Simulation summary

According to r²SCAN, one additional Ar atom incorporated in an amorphous TiSi matrix (averaged over structural models) (remark: not checked against measurements; a site's energy may be too low, if the glass itself settled; a most stable site has a host atom moved to another place, and a lower one may have been missed; the chain of hops may not join up in DFT; a learned potential made the glass) has a zero-point vibrational correction to E$_a$ for diffusion of 0.00 eV.
At the r²SCAN level, one additional Br atom incorporated in an amorphous WSi$_2$ matrix (averaged over structural models) (remark: not checked against measurements; a site's energy may be too low, if the glass itself settled; a most stable site has a host atom moved to another place, and a lower one may have been missed; leaves out a cell with no converged saddle; a learned potential made the glass) shows a zero-point vibrational correction to E$_a$ for diffusion of -0.01 eV.